r²SCAN run on amorphous InGaZnO4 (cooled at 3 K/ps), In atom (bonded to 6 O; 2.83 Å from the defect) at interstitial H (charge +1; as a hydroxyl; nearest metals Ga at 2.3 Å, Ga at 2.6 Å, In at 2.8 Å, In at 3.1 Å and In at 3.1 Å) (remark: not checked against measurements; a learned potential made the glass; without the cell's charged background, about 0.2 eV higher per unit of positive charge; with the core hole its sign may differ) finished: initial-state indium 1s core-electron binding energy minus its mean value in the film without defects = -0.06 eV, In 1s binding energy shift in the initial-state approximation, relative to the same atom without the defect = 0.13 eV